First-principles data

AlAuSe₂ [#122]
functional: SevenNet-0 (machine-learned potential)
formation energy per atom: -0.47 eV/atom

SnGaPt₂ [#43]
functional: HSE06
formation energy per atom: -0.74 eV/atom

Ga₂Al [#139]
functional: HSE06
formation energy per atom: 0.07 eV/atom

Cd₅SSe₃Te [#160]
functional: r²SCAN
formation energy per atom: -0.59 eV/atom

Ag₃PtSc₄ [#123]
functional: r²SCAN
formation energy per atom: -0.56 eV/atom

Ag₄SeS [#166]
functional: r²SCAN
formation energy per atom: -0.05 eV/atom

Pb2CoWO6 [C2/m]
functional: PBEsol
formation energy per atom: -1.53 eV/atom

NS3F [Pc]
functional: SOGGA11
remark: doubtful: it includes the strain energy of another functional's geometry
formation energy per atom: 0.07 eV/atom

Sn₃Ge₅Se₈ [#8], Cm chemical order, 25% hetero-pairs
functional: PET-MAD-S 1.6 (machine-learned potential)
remark: doubtful: it includes the strain energy of another functional's geometry
formation energy per atom: -0.27 eV/atom

BiZrSr₂O₆ [#14]
functional: MACE-MPA-0 (machine-learned potential)
formation energy per atom: -2.69 eV/atom

Al₃Ga₅PSb₇ [#25]
functional: PBEsol
formation energy per atom: -0.14 eV/atom

PbAs₂S₄ [#166]
functional: HSE06
remark: doubtful: it includes the strain energy of another functional's geometry
formation energy per atom: -0.08 eV/atom

Mo4Ir2PtAg [Pmm2]
functional: r²SCAN-L
remark: doubtful: it includes the strain energy of another functional's geometry
formation energy per atom: -0.09 eV/atom

Mo₂WVSe₈ [#44]
functional: TM
remark: doubtful: it includes the strain energy of another functional's geometry
formation energy per atom: -0.70 eV/atom

AlIr₆Zn₅ [#71]
functional: HSE06
formation energy per atom: -0.40 eV/atom

Rh₂B₃ [#194]
functional: r²SCAN
formation energy per atom: -0.15 eV/atom

Ga₁₂Zr [#225]
functional: r²SCAN+rVV10+SOC
formation energy per atom: 0.27 eV/atom

silver copper sulfide [#46]
functional: vdW-DF-cx
formation energy per atom: -0.06 eV/atom

InGa6Sb7 [R3m]
functional: HSE06
remark: doubtful: it includes the strain energy of another functional's geometry
formation energy per atom: -0.24 eV/atom

InLuH₄F₂ [#139]
functional: HSE06
formation energy per atom: -1.17 eV/atom

2H-zinc sulphide
functional: PBEsol
formation energy per atom: -0.83 eV/atom
expt.: ZnS (zinc blende, F-43m): formation enthalpy -203 kJ/mol, or -1.05 eV/atom (298 K)

GaNi₂PtSc₄ [#166]
functional: r²SCAN+rVV10
formation energy per atom: -0.75 eV/atom

Ru₄MoTi₅ [#123]
functional: r²SCAN
formation energy per atom: -0.69 eV/atom

Nb₄CN₃ [#65]
functional: PET-MAD-S 1.6 (machine-learned potential)
formation energy per atom: -1.08 eV/atom

Al₂W₃Ta₂ [#166]
functional: optB88-vdW
remark: doubtful: it includes the strain energy of another functional's geometry
formation energy per atom: 0.01 eV/atom

Sr2In6Sn [P-3m1]
functional: MACE-MPA-0 (machine-learned potential)
formation energy per atom: -0.31 eV/atom

CuAu₃ [#44]
functional: r²SCAN
formation energy per atom: 0.00 eV/atom
expt.: CuAu3 (phase not stated): formation enthalpy -16.1 kJ/mol, or -0.0417 eV/atom (298 K)

AgPtLa₂Mg₄ [#38]
functional: HSE06
formation energy per atom: -0.52 eV/atom

Zr₂HfS₅Te [#1], P1 chemical order, 56% hetero-pairs
functional: LDA
remark: doubtful: it includes the strain energy of another functional's geometry
formation energy per atom: -1.68 eV/atom

TaMoSi2C4 [P3m1], P3m1 order with 30% unlike pairs
functional: OFR2
remark: doubtful: it includes the strain energy of another functional's geometry
formation energy per atom: 0.11 eV/atom

Ir₃Re [#194]
functional: r²SCAN
formation energy per atom: -0.14 eV/atom

RuZrSi [#189]
functional: HSE06
formation energy per atom: -1.10 eV/atom